| Formula | Symmetry | Method | Result |
|---|---|---|---|
| LaPd4Sn12 | Im-3 | DFT (r2SCAN) | average Bader volume per La atom 25.9 Å³; average Bader volume per Pd atom 21.6 Å³; average Bader volume per Sn atom 25.8 Å³ |
| rhombohedral MnHf(SO4)3 | R3c | r2SCAN+U | average Bader volume per Mn atom 10.0 Å³; average Bader volume per Hf atom 10.0 Å³; average Bader volume per S atom 3.5 Å³; average Bader volume per O atom 16.5 Å³ |
| orthorhombic Mg3Au2Ga | Immm | DFT (r2SCAN) | average Bader volume per Mg atom 6.5 Å³; average Bader volume per Au atom 36.2 Å³; average Bader volume per Ga atom 22.0 Å³ |
| MgRh5Al4 | P4/mmm | DFT (r2SCAN) | average Bader volume per Mg atom 5.0 Å³; average Bader volume per Rh atom 21.9 Å³; average Bader volume per Al atom 5.1 Å³ |
| tetragonal Y2ScMgC | P4/mmm | DFT (r2SCAN) | average Bader volume per Y atom 19.8 Å³; average Bader volume per Sc atom 15.3 Å³; average Bader volume per Mg atom 39.0 Å³; average Bader volume per C atom 21.4 Å³ |
| monoclinic Y8CoAu2 | C2/m | DFT (r2SCAN) | average Bader volume per Y atom 21.2 Å³; average Bader volume per Co atom 40.6 Å³; average Bader volume per Au atom 41.9 Å³ |
| orthorhombic La2Pt5Al3 | Ibam | DFT (r2SCAN) | average Bader volume per La atom 20.9 Å³; average Bader volume per Pt atom 26.6 Å³; average Bader volume per Al atom 6.7 Å³ |
| cubic SrPdCu4 | F-43m | DFT (r2SCAN) | average Bader volume per Sr atom 15.4 Å³; average Bader volume per Pd atom 20.6 Å³; average Bader volume per Cu atom 14.1 Å³ |
| rhombohedral MgAg12In6 | R-3 | DFT (r2SCAN) | average Bader volume per Mg atom 6.6 Å³; average Bader volume per Ag atom 20.5 Å³; average Bader volume per In atom 21.3 Å³ |
| orthorhombic Ca7CoN6 | Pbcn | DFT (r2SCAN) | average Bader volume per Ca atom 13.1 Å³; average Bader volume per Co atom 9.6 Å³; average Bader volume per N atom 19.0 Å³ |
| monoclinic K2TlInI4 | P2/m | r2SCAN+rVV10 | average Bader volume per K atom 22.8 Å³; average Bader volume per Tl atom 34.1 Å³; average Bader volume per In atom 33.2 Å³; average Bader volume per I atom 56.8 Å³ |
| monoclinic CsAcSnS4 | P21/m | r2SCAN+rVV10 | average Bader volume per Cs atom 38.9 Å³; average Bader volume per Ac atom 24.9 Å³; average Bader volume per Sn atom 17.4 Å³; average Bader volume per S atom 34.4 Å³ |
| orthorhombic Ba4Nb4O11 | Cmmm | DFT (r2SCAN) | average Bader volume per Ba atom 21.9 Å³; average Bader volume per Nb atom 12.4 Å³; average Bader volume per O atom 12.6 Å³ |
| tetragonal Sr2MgCu3Sn4 | P-4m2 | DFT (r2SCAN) | average Bader volume per Sr atom 19.9 Å³; average Bader volume per Mg atom 7.2 Å³; average Bader volume per Cu atom 19.6 Å³; average Bader volume per Sn atom 31.8 Å³ |
| rhombohedral BiNiO3 (bismuth nickelate) | R3 | r2SCAN+U | average Bader volume per Bi atom 15.4 Å³; average Bader volume per Ni atom 9.0 Å³; average Bader volume per O atom 12.4 Å³ |
| trigonal HgScPuO6 | P-31c | DFT (r2SCAN) | average Bader volume per Hg atom 18.4 Å³; average Bader volume per Sc atom 8.6 Å³; average Bader volume per Pu atom 13.1 Å³; average Bader volume per O atom 14.0 Å³ |
| orthorhombic NbPdAu | Pnma | DFT (r2SCAN) | average Bader volume per Nb atom 13.6 Å³; average Bader volume per Pd atom 16.5 Å³; average Bader volume per Au atom 18.9 Å³ |
| MoNiAs2 | P63/mmc | DFT (r2SCAN) | average Bader volume per Mo atom 15.1 Å³; average Bader volume per Ni atom 10.8 Å³; average Bader volume per As atom 17.4 Å³ |
| monoclinic IrBr2Cl | C2/m | r2SCAN+rVV10 | average Bader volume per Ir atom 15.8 Å³; average Bader volume per Br atom 29.1 Å³; average Bader volume per Cl atom 26.0 Å³ |
| TiNiIrGa | F-43m | DFT (r2SCAN) | average Bader volume per Ti atom 9.0 Å³; average Bader volume per Ni atom 12.5 Å³; average Bader volume per Ir atom 20.9 Å³; average Bader volume per Ga atom 11.8 Å³ |
| tetragonal LaY2Pd9 | P4/mmm | DFT (r2SCAN) | average Bader volume per La atom 17.9 Å³; average Bader volume per Y atom 13.3 Å³; average Bader volume per Pd atom 18.6 Å³ |
| Rh2Se | Cmcm | r2SCAN+rVV10 | average Bader volume per Rh atom 15.4 Å³; average Bader volume per Se atom 23.2 Å³ |
| Tm3InS6 | Pnnm | DFT (r2SCAN) | average Bader volume per Tm atom 14.3 Å³; average Bader volume per In atom 14.5 Å³; average Bader volume per S atom 24.8 Å³ |
| orthorhombic I (iodine) | Immm | r2SCAN+rVV10 | average Bader volume per I atom 40.2 Å³ |
| tetragonal Mg2NiGa8 | P4/mmm | DFT (r2SCAN) | average Bader volume per Mg atom 6.0 Å³; average Bader volume per Ni atom 14.1 Å³; average Bader volume per Ga atom 19.8 Å³ |
| AcAg2F6 | C2/m | DFT (r2SCAN) | average Bader volume per Ag atom 16.3 Å³; average Bader volume per Ac atom 21.0 Å³; average Bader volume per F atom 14.0 Å³ |
| C13H10FNO4S | Pc | r2SCAN+rVV10 | average Bader volume per C atom 10.7 Å³; average Bader volume per H atom 5.9 Å³; average Bader volume per O atom 16.7 Å³; average Bader volume per N atom 7.0 Å³; average Bader volume per S atom 6.8 Å³; average Bader volume per F atom 15.2 Å³ |
| monoclinic BaF3 | P21/m | DFT (r2SCAN) | average Bader volume per Ba atom 22.3 Å³; average Bader volume per F atom 13.1 Å³ |
| orthorhombic La2Ni4Ga5 | Fmmm | DFT (r2SCAN) | average Bader volume per La atom 21.6 Å³; average Bader volume per Ni atom 15.7 Å³; average Bader volume per Ga atom 16.6 Å³ |
| monoclinic K2ZrGe2O7 | C2/c | DFT (r2SCAN) | average Bader volume per K atom 18.8 Å³; average Bader volume per Zr atom 10.1 Å³; average Bader volume per Ge atom 7.8 Å³; average Bader volume per O atom 15.8 Å³ |
| monoclinic Li2S5O16 | C2/c | DFT (r2SCAN) | average Bader volume per Li atom 3.3 Å³; average Bader volume per S atom 4.1 Å³; average Bader volume per O atom 16.7 Å³ |
| monoclinic ordered K1.5Na0.5NpS3 | C2/m | r2SCAN+rVV10 | average Bader volume per K atom 21.0 Å³; average Bader volume per Na atom 9.4 Å³; average Bader volume per Np atom 19.3 Å³; average Bader volume per S atom 33.6 Å³ |